DFT results

According to r2SCAN, BaScBSe₄ [P2₁/m] has an energy of formation of -1.41 eV per atom.
According to r2SCAN, Pd₅Pt₂Al [Pbam] has a reflectance (450 nm) of 64 %, a reflectance (550 nm) of 68 %, a reflectance (633 nm) of 72 % and a reflectance (650 nm) of 72 %.
According to r2SCAN+rVV10, AgPSe₄ [P-1] has an elastic constant (C45) of -9.4 GPa, an elastic constant (C46) of -6.4 GPa and an elastic constant (C56) of 8.3 GPa.
According to r2SCAN, RhAuBi2 [P-3m1] has an energy of formation of -0.11 eV per atom.
At the r2SCAN level, YMo₂Ga₄ [I4/mmm] shows a states at the Fermi level of 0.45 per eV per atom.
At the r2SCAN+rVV10 level, ScIn2I5 [Cm] shows a mean Bader basin volume (Sc) of 12.1 Å³, a mean Bader basin volume (In) of 35.1 Å³ and a mean Bader basin volume (I) of 49.4 Å³.
According to r2SCAN + SOC, ordered Mg₀.₅Cd₀.₅S [I-42d] has a valence split off energy of 0.063 eV, a valence spin splitting of 0.00 meV, a valence spin splitting coefficient α of 0.05 eV Å and a conduction spin splitting of 0.00 meV.
According to r2SCAN, Rh₄ZnAl₃ [Pmmm] has a unscreened plasma energy of free electrons of 4.59 eV, a least unscreened plasma energy over polarisations of 4.39 eV, a lowest plasmon of 19.74 eV, a sunlight absorbed by an opaque piece of 46 %, a daylight through a 10 nm film of 26 % and a width of hyperbolic range of 0.00 eV.
According to r2SCAN+U, Ce₂OCl₃ [C2/m] has a nearest neighbours (Ce–O) of 2.37 Å and a nearest neighbours (Ce–Cl) of 2.83 Å.
At the HSE06 level, C₁₆H₁₈NPS₂ [P-1] shows a calculated band gap of 3.50 eV.
At the r2SCAN level, ordered Sr₀.₅Ca₂.₅Mg₂ [P4/mmm] shows an absorption of a small sphere in water (400 to 700 nm) of 42 μm²/μm³ and an absorption of a small sphere in water (700 to 1350 nm) of 6.9 μm²/μm³.
At the r2SCAN+rVV10 level, CdH2SeBr2 [Cmc21] shows a volume of 22.5 Å³ per atom.
At the r2SCAN level, NdPt3B [P4mm] shows a mean Bader charge (Nd) of 1.77 e, a mean Bader charge (Pt) of -0.70 e and a mean Bader charge (B) of 0.33 e.
According to r2SCAN, SrW₂Si₂C [P4/mmm] has a states at the Fermi level per eV per atom of its element (Sr 4d) of 0.19, a states at the Fermi level per eV per atom of its element (W 5d) of 0.77, a states at the Fermi level per eV per atom of its element (Si 3p) of 0.29 and a states at the Fermi level per eV per atom of its element (C 2p) of 0.20.
According to r2SCAN+rVV10, YHBr3 [P2/c] has a hole density of states mass of 3.2 m_e, an effective density of valence states at 300 K of 1.4e+20 per cm³ and a distance to the next valence band of 0.00 eV.
At the r2SCAN+rVV10 level, PdSbTe4 [P2/m] shows a quadrupole coupling size (Sb) of 69.7 MHz and a highest NQR line (Sb) of 19.0 MHz.
At the r2SCAN level, Mg₃Cu₂ [R-3] shows a states at the Fermi level of 0.33 per eV per atom.
At the r2SCAN level, NaCuSe3 [C2/c] shows a states at the Fermi level per eV per atom of its element (Cu 3d) of 0.22 and a states at the Fermi level per eV per atom of its element (Se 4p) of 0.38.
At the r2SCAN level, BaAu₆Ge₄ [P1] shows a resistivity times mean free path along worst axis of 31.7 ×10⁻¹⁶ Ω m².
At the HSE06 level, CsSrFeF₆ [Imma] shows a sizes of the largest moments within atomic spheres (Fe) of 4.10 μB and a sizes of the largest moments within atomic spheres (F) of 0.10 μB.
According to r2SCAN, Cs2Tl4O7 [P-31m] has a mean Bader basin volume (Cs) of 30.1 Å³, a mean Bader basin volume (Tl) of 17.5 Å³ and a mean Bader basin volume (O) of 14.8 Å³.
According to r2SCAN, LaMgIn₆ [P4/mmm] has a plasma frequency of 5.81 eV, a rms Fermi velocity of 7.67 ×10⁵ m/s, a resistivity times mean free path of 11.8 ×10⁻¹⁶ Ω m², a lowest plasma frequency of 5.81 eV, a highest plasma frequency of 5.82 eV and a resistivity times mean free path along best axis of 11.8 ×10⁻¹⁶ Ω m².
According to r2SCAN, CsAg₂HfF₈ [C2/m] has a nearest neighbours (Hf–F) of 2.00 Å, a nearest neighbours (Ag–F) of 2.14 Å and a nearest neighbours (Cs–F) of 2.97 Å.
According to r2SCAN+rVV10, Ba₂PtGe [R3m] has a mean Bader basin volume (Ba) of 48.4 Å³, a mean Bader basin volume (Pt) of 29.9 Å³ and a mean Bader basin volume (Ge) of 26.0 Å³.
At the r2SCAN level, Ag₆Zn₅ [C2/m] shows an absorption of a small sphere in water (400 to 700 nm) of 13 μm²/μm³ and an absorption of a small sphere in water (700 to 1350 nm) of 2.4 μm²/μm³.
At the r2SCAN level, Sr2AgZn3 [Imm2] shows a plasma frequency of 4.73 eV, a rms Fermi velocity of 5.42 ×10⁵ m/s, a resistivity times mean free path of 13.8 ×10⁻¹⁶ Ω m², a lowest plasma frequency of 3.96 eV, a highest plasma frequency of 5.64 eV and a resistivity times mean free path along best axis of 10.9 ×10⁻¹⁶ Ω m².
According to r2SCAN, La₂Pt₃Zn₄In [P-4m2] has an absorption of a small sphere in water (400 to 700 nm) of 21 μm²/μm³ and an absorption of a small sphere in water (700 to 1350 nm) of 5.1 μm²/μm³.
According to r2SCAN, Ca3Pt2Ga4 [C2/m] has a resistivity times mean free path along worst axis of 26.5 ×10⁻¹⁶ Ω m².
At the r2SCAN+rVV10 level, ordered BaBr₀.₅Cl₁.₅ [P-4m2] shows a distance to the next valence band of 0.00 eV.
According to r2SCAN+U, Na₂TlMnO₄ [P2/m] has a net moment of 0.00 μB per atom.
At the r2SCAN level, HfTiC [C2/m] shows a states at the Fermi level per eV per atom of its element (Hf 5d) of 0.59, a states at the Fermi level per eV per atom of its element (Ti 3d) of 0.89 and a states at the Fermi level per eV per atom of its element (C 2p) of 0.067.
According to r2SCAN, MgPd₂Au₈ [Immm] has a resistivity times mean free path along worst axis of 13.0 ×10⁻¹⁶ Ω m².